r²SCAN+rVV10 run on C12H12N2O8U (space group P-1) finished: NN H–O separation = 0.97 Å, NN H–C separation = 1.08 Å, NN C–O separation = 1.27 Å, NN N–C separation = 1.33 Å, nearest-neighbour spacing d(C–C) = 1.38 Å, NN U–O separation = 1.79 Å
r²SCAN run on NiV2Te4 (space group C2/m) finished: NN Ni–Te separation = 2.64 Å, NN V–Te separation = 2.66 Å
r²SCAN+U+rVV10 run on CrBr2Cl (space group C2/m) finished: NN Cr–Cl separation = 2.36 Å, NN Cr–Br separation = 2.50 Å
r²SCAN+rVV10 run on Hg2AsCl (space group Pmma) finished: NN Hg–As separation = 2.51 Å, NN Hg–Cl separation = 2.63 Å
r²SCAN run on Ca2NiZn7 (space group P-4m2) finished: NN Ni–Zn separation = 2.46 Å, nearest-neighbour spacing d(Zn–Zn) = 2.46 Å, NN Ca–Zn separation = 3.11 Å
r²SCAN run on Ni12GaSn3 (space group P4/mmm) finished: NN Ni–Ga separation = 2.48 Å, nearest-neighbour spacing d(Ni–Ni) = 2.48 Å, NN Ni–Sn separation = 2.59 Å
r²SCAN+rVV10 run on Rb4BeAs2 (space group R-3m) finished: NN Be–As separation = 2.07 Å, NN Rb–As separation = 3.44 Å, NN Rb–Be separation = 3.54 Å
r²SCAN+rVV10 run on CsAsSe3 (space group P21) finished: NN As–Se separation = 2.28 Å, nearest-neighbour spacing d(Se–Se) = 2.33 Å, NN Cs–Se separation = 3.61 Å
r²SCAN run on Zr3NiIr2In2Al (space group Amm2) finished: NN Ni–Al separation = 2.41 Å, NN Ni–In separation = 2.62 Å, NN Ir–Al separation = 2.71 Å, NN Zr–Ir separation = 2.74 Å
r²SCAN run on K2Os3VO12 (space group Cm) finished: NN V–O separation = 1.73 Å, NN Os–O separation = 1.80 Å, NN K–O separation = 2.71 Å
r²SCAN run on Ba2Au3In2 (space group C2/m) finished: NN Au–In separation = 2.75 Å, nearest-neighbour spacing d(Au–Au) = 2.78 Å, NN Ba–Au separation = 3.33 Å
r²SCAN run on MgHf4Se8 (space group C2/m) finished: NN Hf–Se separation = 2.63 Å, NN Mg–Se separation = 2.71 Å